According to GGA-PBEsol, a neutral W-on-Mo antisite defect in TaW5Mo2 (space group I4/mmm, tetragonal) (32-atom cell) has a near-Fermi-level density of states (DOS, window half-width ≈ 0.4 eV) of 0.443 states/eV per atom.